Computed values

optB88-vdW//rev-vdW-DF2 gives *CH₂CHCHCH₂ → *CH₂CHCHCH + *H over Mo(110) (remark: the same calculation in rev-vdW-DF2 missed its lab check) an activation energy from the adsorbed reactant of 0.58 eV and an energy of the activated complex relative to the reactant in the gas phase of -2.09 eV.
rev-vdW-DF2 gives the reaction Rh(hfac)* → Rh* + hfac* on Rh(211) (hfac: hexafluoroacetylacetonate) (remark: this method missed its lab check; the barrier may be too low, as DFT didn't follow the whole path; the saddle is mainly another motion than the bond's breaking) an activation energy from the adsorbed reactant of 0.74 eV.
r²SCAN+rVV10//rev-vdW-DF2 gives CH₂CNC(a) → CH₂C(a) + CN(a) on the ruthenium (0001) surface (remark: the same calculation in rev-vdW-DF2 missed its lab check) an activation energy from the adsorbed reactant of 0.46 eV.
RPBE//rev-vdW-DF2 predicts that SiClI₂(ads) → SiClI(ads) + I(ads) on C54-TiSi₂(131) (Si/Ti termination, a < b < c) has an activation energy from the adsorbed reactant of 0.05 eV.